{"compound": "SrMg2PtGa", "system": "(100) film, about 9 Å thick, with In for the outermost Ga", "method": "GGA-PBEsol", "average nearest-neighbour interatomic distance [Å]": 2.698, "distance between the outermost atomic planes [Å]": 7.290, "substituent–host nearest-neighbor distance in the film [Å]": 2.612}
{"compound": "(110) CaYPt2 surface", "space_group": "Fm-3m", "system": "9.7 Å film", "method": "r²SCAN", "average nearest-neighbour interatomic distance [Å]": 2.873, "vertical distance between the film's topmost and bottommost nuclei [Å]": 7.810, "min. internuclear distance [Å]": 2.839}
{"compound": "(100) MoFePtNi surface", "space_group": "I-4m2", "system": "3.6 Å film", "method": "r²SCAN", "remark": "doubtful", "average nearest-neighbour interatomic distance [Å]": 2.491, "vertical distance between the film's topmost and bottommost nuclei [Å]": 2.042, "min. internuclear distance [Å]": 2.488}
{"compound": "TiVCoAl", "system": "(110)-oriented film, about 8 Å thick, with Zn for the outermost Al", "method": "GGA-PBEsol", "average nearest-neighbour interatomic distance [Å]": 2.387, "distance between the outermost atomic planes [Å]": 7.818, "substituent–host nearest-neighbor distance in the film [Å]": 2.527}
{"compound": "(111) Ti3Te surface", "space_group": "Pm-3m", "system": "11.8 Å film", "method": "r²SCAN", "average nearest-neighbour interatomic distance [Å]": 2.800, "vertical distance between the film's topmost and bottommost nuclei [Å]": 10.05, "min. internuclear distance [Å]": 2.750}
{"compound": "(010) Si3C2Ge surface", "space_group": "Cm", "system": "9.3 Å film", "method": "r²SCAN", "average nearest-neighbour interatomic distance [Å]": 1.781, "vertical distance between the film's topmost and bottommost nuclei [Å]": 8.251, "min. internuclear distance [Å]": 1.410}
{"compound": "(11-20) CsAcSSe surface", "space_group": "R3m", "system": "6.7 Å film", "method": "HSE", "average nearest-neighbour interatomic distance [Å]": 3.033, "vertical distance between the film's topmost and bottommost nuclei [Å]": 5.137, "min. internuclear distance [Å]": 2.799}
{"compound": "(11-20) Pd2Ni2AgIn5 surface", "space_group": "P3m1", "system": "6.6 Å film", "method": "r²SCAN", "average nearest-neighbour interatomic distance [Å]": 2.647, "vertical distance between the film's topmost and bottommost nuclei [Å]": 4.714, "min. internuclear distance [Å]": 2.510}
{"compound": "(100) Nb7Mo surface", "space_group": "I4/mmm", "system": "6.9 Å film", "method": "r²SCAN", "average nearest-neighbour interatomic distance [Å]": 2.787, "vertical distance between the film's topmost and bottommost nuclei [Å]": 4.596, "min. internuclear distance [Å]": 2.734}
{"compound": "KVSe2", "space_group": "P63/mmc", "system": "(11-20) surface, 5.2 Å film", "method": "r²SCAN", "average nearest-neighbour interatomic distance [Å]": 2.599, "vertical distance between the film's topmost and bottommost nuclei [Å]": 4.633, "min. internuclear distance [Å]": 2.322}
{"compound": "(100) CdSnZn2Te4 surface", "space_group": "I-4", "system": "13.0 Å film", "method": "HSE", "remark": "doubtful: the cells may differ in a second way, such as a distortion that only some of them made, so their differences needn't come from the stated change", "average nearest-neighbour interatomic distance [Å]": 2.668, "vertical distance between the film's topmost and bottommost nuclei [Å]": 12.49, "min. internuclear distance [Å]": 2.503}
{"compound": "(001) Cr3Co surface", "space_group": "Cmcm", "system": "8.0 Å film", "method": "GGA-PBEsol", "remark": "doubtful", "average nearest-neighbour interatomic distance [Å]": 2.359, "vertical distance between the film's topmost and bottommost nuclei [Å]": 5.971, "min. internuclear distance [Å]": 2.303}
{"compound": "Au2Cu3", "space_group": "I4/mmm", "system": "(101) surface, 9.0 Å film", "method": "r²SCAN", "average nearest-neighbour interatomic distance [Å]": 2.547, "vertical distance between the film's topmost and bottommost nuclei [Å]": 8.370, "min. internuclear distance [Å]": 2.452}
{"compound": "(100) MgLaPd2Al surface", "space_group": "P4/nmm", "system": "8.5 Å film", "method": "r²SCAN", "average nearest-neighbour interatomic distance [Å]": 2.657, "vertical distance between the film's topmost and bottommost nuclei [Å]": 6.806, "min. internuclear distance [Å]": 2.469}
{"compound": "(001) PdAu2Al6 surface", "space_group": "Immm", "system": "6.3 Å film", "method": "r²SCAN", "average nearest-neighbour interatomic distance [Å]": 2.533, "vertical distance between the film's topmost and bottommost nuclei [Å]": 4.072, "min. internuclear distance [Å]": 2.511}
{"compound": "(001) Cu2Al surface", "space_group": "Cmcm", "system": "4.2 Å film", "method": "r²SCAN", "average nearest-neighbour interatomic distance [Å]": 2.538, "vertical distance between the film's topmost and bottommost nuclei [Å]": 2.255, "min. internuclear distance [Å]": 2.533}
{"compound": "InAlPAs", "space_group": "Cm", "system": "(010) surface, 8.2 Å film", "method": "HSE", "average nearest-neighbour interatomic distance [Å]": 2.417, "vertical distance between the film's topmost and bottommost nuclei [Å]": 6.810, "min. internuclear distance [Å]": 2.319}
{"compound": "(10-10) MgIr2Sn2 surface", "space_group": "P-3m1", "system": "11.6 Å film", "method": "r²SCAN", "average nearest-neighbour interatomic distance [Å]": 2.644, "vertical distance between the film's topmost and bottommost nuclei [Å]": 10.31, "min. internuclear distance [Å]": 2.557}
{"compound": "(001) TiTaMo2 surface", "space_group": "Cmcm", "system": "4.5 Å film", "method": "r²SCAN", "average nearest-neighbour interatomic distance [Å]": 2.627, "vertical distance between the film's topmost and bottommost nuclei [Å]": 2.106, "min. internuclear distance [Å]": 2.626}
{"compound": "Mg2NiGa3", "system": "(010)-oriented film, about 8 Å thick (on the ordered crystal's own axes), with In for the outermost Mg", "method": "GGA-PBEsol", "average nearest-neighbour interatomic distance [Å]": 2.598, "distance between the outermost atomic planes [Å]": 7.785, "substituent–host nearest-neighbor distance in the film [Å]": 3.044}
{"compound": "(001) RbSmC2O6 surface", "space_group": "C2/c", "system": "6.7 Å film", "method": "GGA-PBEsol", "average nearest-neighbour interatomic distance [Å]": 1.544, "vertical distance between the film's topmost and bottommost nuclei [Å]": 5.242, "min. internuclear distance [Å]": 1.275}
{"compound": "(100) Y5PtS4 surface", "space_group": "I4/mmm", "system": "7.8 Å film", "method": "r²SCAN", "average nearest-neighbour interatomic distance [Å]": 2.718, "vertical distance between the film's topmost and bottommost nuclei [Å]": 6.155, "min. internuclear distance [Å]": 2.652}
{"compound": "SnO2", "space_group": "Fd-3m", "system": "(001) surface, 9.0 Å film", "method": "r²SCAN", "average nearest-neighbour interatomic distance [Å]": 2.071, "vertical distance between the film's topmost and bottommost nuclei [Å]": 7.125, "min. internuclear distance [Å]": 2.012}
{"compound": "(10-10) barium iridium trioxide surface", "space_group": "P63mc", "system": "4.9 Å film", "method": "r²SCAN", "average nearest-neighbour interatomic distance [Å]": 2.147, "vertical distance between the film's topmost and bottommost nuclei [Å]": 3.123, "min. internuclear distance [Å]": 2.011}
{"compound": "(11-20) CaHgI2 surface", "space_group": "R-3m", "system": "19.7 Å film", "method": "HSE", "average nearest-neighbour interatomic distance [Å]": 3.251, "vertical distance between the film's topmost and bottommost nuclei [Å]": 18.45, "min. internuclear distance [Å]": 2.972}
{"compound": "W2Mo3S6Se4", "space_group": "Cm", "system": "sheet, 1 layer", "method": "r²SCAN+D3(BJ)", "average nearest-neighbour interatomic distance [Å]": 2.432, "distance between the outermost atomic planes [Å]": 3.475, "unit cell dimension a [Å]": 3.224, "lattice constant b [Å]": 27.88}
{"compound": "(11-20) CdGa2HfO6 surface", "space_group": "P-3m1", "system": "3.4 Å film", "method": "HSE", "average nearest-neighbour interatomic distance [Å]": 1.911, "vertical distance between the film's topmost and bottommost nuclei [Å]": 2.342, "min. internuclear distance [Å]": 1.786}
{"compound": "(110) half-Heusler ScNiBi surface", "system": "8.7 Å film", "method": "r²SCAN", "average nearest-neighbour interatomic distance [Å]": 2.565, "vertical distance between the film's topmost and bottommost nuclei [Å]": 7.034, "min. internuclear distance [Å]": 2.415}
{"compound": "V2FePt3", "system": "(010)-oriented film, about 11 Å thick ({110} on the underlying tetragonal axes), with Co for the outermost Pt", "method": "GGA-PBEsol", "remark": "doubtful", "average nearest-neighbour interatomic distance [Å]": 2.510, "distance between the outermost atomic planes [Å]": 9.078, "substituent–host nearest-neighbor distance in the film [Å]": 2.414}
{"compound": "(110) MnFeAl2 surface", "space_group": "Fm-3m", "system": "6.1 Å film", "method": "GGA-PBEsol", "average nearest-neighbour interatomic distance [Å]": 2.467, "vertical distance between the film's topmost and bottommost nuclei [Å]": 4.463, "min. internuclear distance [Å]": 2.429}
{"compound": "(110) SrPtAs surface", "space_group": "I41md", "system": "13.6 Å film", "method": "r²SCAN", "average nearest-neighbour interatomic distance [Å]": 2.687, "vertical distance between the film's topmost and bottommost nuclei [Å]": 12.36, "min. internuclear distance [Å]": 2.385}
{"compound": "(11-20) FeCo3Pd2 surface", "space_group": "P3m1", "system": "6.5 Å film", "method": "GGA-PBEsol", "average nearest-neighbour interatomic distance [Å]": 2.412, "vertical distance between the film's topmost and bottommost nuclei [Å]": 5.484, "min. internuclear distance [Å]": 2.293}